Calculated properties

With r²SCAN, we obtain for a (0 1 1)-oriented surface of La2AcNi6B6C3 in Immm (nonmagnetic calculation) a surface energy σ of 1.6 J/m2.

With r²SCAN, we obtain for a (1 0 -2)-oriented surface of Cs13LiMgGe16 in P2_1/c a surface energy σ of 0.3 J/m2.

With HSE06 with spin-orbit coupling, we obtain for HgBeTe2 in I-42d an offset of the lowest direct bandgap above the fundamental bandgap (HSE06 hybrid functional with spin–orbit interaction) of 0.00 eV and a SOC-induced band gap narrowing (HSE06) of 0.31 eV.

Calculations on FrTh2As3 in P-6m2 with r2SCAN+rVV10 yield a mean atomic volume of 33 Å³ per atom.

Calculations on ThCu4Au in F-43m with r²SCAN yield a crystal density of 12.08 g cm⁻³, a formation energy with respect to competing phases of -8 meV/atom, an atomization energy per atom of 4.44 eV per atom and a Fermi-level density of states of 0.51 per eV per atom.

Calculations on marcasite-type FeSe2 in Pnnm with r2SCAN+rVV10 yield a K_0 of 130 GPa. Experiment gives it a bulk modulus of 121.6 GPa (marcasite type (ferroselite), single crystal, 298 K, second-order Birch-Murnaghan fit to 46 GPa, X-ray diffraction under pressure).

Calculations on Hf5InB8Bi in P3m1 with r²SCAN yield a magnetic moment per atom of 0.0 μ_B/atom.

With r2SCAN+rVV10, we obtain for KYMgCdSeS3 in R3m a K_0 of 51 GPa.

With r²SCAN, we obtain for interstitial H in Ba6Mg19In4 in C2/m a binding energy of a single interstitial H atom of 0.94 eV, a relaxation volume Ω_rel of an interstitial hydrogen atom of -9.6 Å³ and a Δμ_tot of the cell upon incorporation of a single H atom of -0.89 μ_B.

With HSE06, we obtain for La3GdW6O24 in P1 a theoretical VBM–CBM gap of 5.3 eV.

Calculations on TiVB3 in Cmcm with r²SCAN yield a magnetic moment per atom of 0.0 μ_B/atom.

Calculations on AgAl5Te2Se6 in C2 with HSE06 yield a theoretical smallest valence-to-conduction band separation at the same k-point of 2.09 eV and a theoretical band gap with SOC of 1.97 eV.

With r2SCAN+rVV10, we obtain for ordered MgTe0.75Se0.25 in I-42m a mean atomic volume of 31 Å³ per atom.

Calculations on K15In7Ir8O30 in Cm with the study of doping limits (r2SCAN, against HSE06's band edges) yield an n-type pinning energy below the CBM of 2.49 eV.

Calculations on the (110) surface of BaCo2P4 in I4/mmm with r²SCAN yield a work function Φ of 2.7 eV.

Calculations on Mg2CdO3 in P-3m1 with r2SCAN+rVV10 yield a mean atomic volume of 10 Å³ per atom.

With r²SCAN, we obtain for PrCo2Ge2 in I4/mmm an E_f of -0.5 eV per atom.

With DD-r2SCANH with spin-orbit coupling, we obtain for TiCdAl2As4 in I-4 an offset of the lowest direct gap above the band gap computed with DD-r²SCANH of 0.25 eV.

Calculations on BaLa9Ge2S8 in R-3m with r²SCAN yield a K_0 of 72 GPa.

Calculations on MnW6ReSe16 in Amm2 with r2SCAN+rVV10 (remark: the magnetic order is undecided) yield a maximum local magnetic moment of 3.12 μ_B, a J_s of 0.05 T, an abs(P(E_F)) of 99 % and a lowest energy among non-FM spin configurations, referenced to FM of 0.0 meV per magnetic atom.

With r2SCAN+rVV10, we obtain for Ba4CaSiOTe2 in I4/mcm a mean atomic volume of 35 Å³ per atom.

With r²SCAN, we obtain for a neutral O vacancy in scheelite-type LuVO4 a change in total supercell magnetisation on introducing a vacancy of 2 μ_B.

With a search for hops corrected in HSE06 (with a learned potential, which alone relaxed some or all structures), we obtain for kusachiite (Bi2CuO4) (ion: O, by: vacancy, directions: 3) (remark: here with no correction for the supercell's size) a V_O diffusion barrier E_mig for transport in all three directions at the HSE06 level of 0.66 eV.

Calculations on Mg2TlSn2As5 in P1 with r2SCAN+rVV10 yield a crystal density of 5.15 g cm⁻³, a formation energy with respect to competing phases of 42 meV/atom and an atomization energy per atom of 3.11 eV per atom.